Simulation summary

Within GGA-PBEsol, cadmium incorporated on the aluminum sublattice (next to 8 Cu and 4 Mn) in MnCu4ZnAl2 (P4/mmm) (1 in 8) is found to have a mean density of states in a window of roughly ±0.4 eV centred on EF of 0.390 states/eV per atom, a spin polarization near the Fermi level of -24.00 %, a total spin moment ms of the cell of 13.07 μB and a largest atomic spin magnetic moment of 3.275 μB.

CoAg (P-3m1) was studied in DFT-LDA, where its mean density of states in a window of roughly ±0.4 eV centred on EF equals 0.865 states/eV per atom, its spin polarization near the Fermi level equals -53.79 % and its largest atomic spin magnetic moment equals 1.635 μB.

ThIrAl (P31m) was studied in HISS, where its mean density of states in a window of roughly ±0.4 eV centred on EF equals 0.443 states/eV per atom.

Niobium incorporated on the vanadium sublattice in ScV2B6 (P6/mmm) (1 in 12) was studied in GGA-PBEsol, where its mean density of states in a window of roughly ±0.4 eV centred on EF equals 0.309 states/eV per atom.

Nb2Cr3Al (R-3m) was studied in r2SCAN-L, where its mean density of states in a window of roughly ±0.4 eV centred on EF equals 0.651 states/eV per atom.

Within vdW-DF-C09, Sn2TiS4Se2 (C2/m) is found to have a mean density of states in a window of roughly ±0.4 eV centred on EF of 0.227 states/eV per atom.

A neutral iridium vacancy defect (site 1 of 2) in Ir3B2 (Fdd2) (30-atom cell) was studied in TASK, where its mean density of states in a window of roughly ±0.4 eV centred on EF equals 0.464 states/eV per atom.

Within GGA-PBEsol, calcium incorporated on the gadolinium sublattice in GdB4 (P4/mbm) (1 in 8) is found to have a mean density of states in a window of roughly ±0.4 eV centred on EF of 0.169 states/eV per atom, a spin polarization near the Fermi level of -24.37 %, a total spin moment ms of the cell of 48.57 μB and a largest atomic spin magnetic moment of 6.905 μB.

Within HSE, a neutral Pd vacancy (next to 3 La and 6 Sn) in LaPdSn (P31m) (27-atom cell) is found to have a mean density of states in a window of roughly ±0.4 eV centred on EF of 0.351 states/eV per atom.

Neutral carbon in an interstitial position in Ru5Pt7 (Cm) (36-atom cell) was studied in HISS, where its mean density of states in a window of roughly ±0.4 eV centred on EF equals 0.644 states/eV per atom.

Ru2Rh3Co5 (P3m1) was studied in PBEsol+SOC, where its mean density of states in a window of roughly ±0.4 eV centred on EF equals 1.234 states/eV per atom, its largest atomic spin magnetic moment equals 1.749 μB and its largest orbital moment magnitude on any atom equals 0.097 μB.

Within HSE, a neutral bismuth vacancy defect in AgBi2F8 (C2/m) (33-atom cell) (remark: doubtful: the average over energy may be far from the value at the Fermi level itself, and can even change the other way) is found to have a mean density of states in a window of roughly ±0.4 eV centred on EF of 0.073 states/eV per atom.

Within HSE06+D3(BJ), Nb2S (P4/nmm) is found to have a mean density of states in a window of roughly ±0.4 eV centred on EF of 0.411 states/eV per atom.

Lead incorporated on the magnesium sublattice in MgLaCuGa (F-43m) (1 in 8) was studied in HSE, where its mean density of states in a window of roughly ±0.4 eV centred on EF equals 0.368 states/eV per atom.

Within HSE, WTi2Si2C5 (R3m) is found to have a mean density of states in a window of roughly ±0.4 eV centred on EF of 0.226 states/eV per atom.

Within HSE06+D3(BJ), SnZrNb2S8 (P3m1) is found to have a mean density of states in a window of roughly ±0.4 eV centred on EF of 0.289 states/eV per atom.

Within GGA-PBEsol, TaMoSe4 (Cm) is found to have a mean density of states in a window of roughly ±0.4 eV centred on EF of 0.328 states/eV per atom.

Within r²SCAN, Ti6Co5Cu (Immm) is found to have a mean density of states in a window of roughly ±0.4 eV centred on EF of 0.694 states/eV per atom, a spin polarization near the Fermi level of 43.37 % and a largest atomic spin magnetic moment of 1.436 μB.

Ga substituting for Al in Sc2Al (P63/mmc) (1 in 12) was studied in r²SCAN, where its mean density of states in a window of roughly ±0.4 eV centred on EF equals 1.016 states/eV per atom.

HfTi9Ge6 (P312) was studied in r2SCAN+SOC, where its mean density of states in a window of roughly ±0.4 eV centred on EF equals 0.676 states/eV per atom.

A neutral gold vacancy defect (site 2 of 2) in TaAu4 (C2/m) (30-atom cell) was studied in r²SCAN, where its mean density of states in a window of roughly ±0.4 eV centred on EF equals 0.607 states/eV per atom.

Within HSE, sulfur incorporated on the nitrogen sublattice (site 4 of 5) in Nb4V2CN5 (P3m1) (1 in 20) is found to have a mean density of states in a window of roughly ±0.4 eV centred on EF of 0.234 states/eV per atom.

LaMo6Se8 (R-3) was studied in r2SCAN+SOC, where its mean density of states in a window of roughly ±0.4 eV centred on EF equals 0.321 states/eV per atom.

A neutral platinum-on-aluminum antisite (next to 6 Al, 1 Ni, 3 Pt and 4 Rh) in Rh2PtNiAl4 (R-3m) (32-atom cell) was studied in r²SCAN, where its mean density of states in a window of roughly ±0.4 eV centred on EF equals 0.478 states/eV per atom.

Within GFN1-xTB (tight binding), TaW2MoS8 (Cm) is found to have a mean density of states in a window of roughly ±0.4 eV centred on EF of 0.333 states/eV per atom.

Within r²SCAN, a neutral Ta vacancy in TaMoIr2Co4 (Amm2) (32-atom cell) is found to have a mean density of states in a window of roughly ±0.4 eV centred on EF of 0.727 states/eV per atom, a spin polarization near the Fermi level of -34.73 %, a total spin moment ms of the cell of 17.41 μB and a largest atomic spin magnetic moment of 1.670 μB.

Sc2FeS4 (I41/amd) was studied in HSE, where its mean density of states in a window of roughly ±0.4 eV centred on EF equals 0.000 states/eV per atom and its largest atomic spin magnetic moment equals 3.471 μB.

Within MS1, neutral hydrogen in an interstitial position in La2Ni3AuAs4 (P-4m2) (30-atom cell) is found to have a mean density of states in a window of roughly ±0.4 eV centred on EF of 0.408 states/eV per atom.

Within HSE, sulfur incorporated on the oxygen sublattice in Sc3GaO (Pm-3m) (1 in 7) is found to have a mean density of states in a window of roughly ±0.4 eV centred on EF of 0.525 states/eV per atom.

A neutral aluminum vacancy defect (6-fold site) in Sr3Al11 (Immm) (42-atom cell) was studied in HSE, where its mean density of states in a window of roughly ±0.4 eV centred on EF equals 0.328 states/eV per atom.

Ag7Al (P4/mmm) was studied in DFT-LDA (remark: doubtful), where its mean density of states in a window of roughly ±0.4 eV centred on EF equals 0.301 states/eV per atom.

Within GGA-PBEsol, neutral helium in an interstitial position in VWIr2 (P4/mmm) (32-atom cell) is found to have a mean density of states in a window of roughly ±0.4 eV centred on EF of 0.743 states/eV per atom.